Computed values

| crystal | space group | theory | remark | E_f [eV per atom] |
|---|---|---|---|---|
| ZnPt2Ni | P4/mmm | DFT (LDA) | doubtful: it includes the strain energy of another functional's geometry | -0.30 |
| YRuIrSi2 | I-4m2 | optB88-vdW | doubtful: it includes the strain energy of another functional's geometry | -1.00 |
| Bi2AgLa | P4/nmm | DFT-HSE06 | - | -0.73 |
| ScZrRuCo | P4mm | optPBE-vdW | - | -0.55 |
| CuAgAu2 | Immm | DFT-HSE06 | - | -0.04 |
| IrB2 | P6_3/mmc | DFT (LDA) | - | -0.06 |
| K2Ca2SbBi | P4mm | SCAN | - | -0.85 |
| In3PdCu2Y3 | P-62m | DFT (LDA) | - | -0.63 |
| In2Sn | C2/m | DFT-PBEsol | - | 0.00 |
| Ga3Ag2Ba | P6/mmm | DFT-PBEsol | - | -0.30 |
| PbBaI | R-3m | MACE-MPA-0+D3(BJ) (machine-learned potential) | - | -1.23 |
| Sc4SrBa2O9 | R-3m | DFT-PBEsol | - | -3.31 |
| Ga2Al4Ca3 | P-62m | r2SCAN+rVV10 | - | -0.39 |
| CaS3 | Aea2 | SevenNet-l3i5 (machine-learned potential) | doubtful: it relaxed to a cell whose proportions differ from the given one's by over 8% | -0.97 |
| PtRh4 | I4/m | DFT-r2SCAN | - | -0.02 |
| Ag2TiSc | Pmma | DFT-r2SCAN | doubtful: it includes the strain energy of another functional's geometry | -0.06 |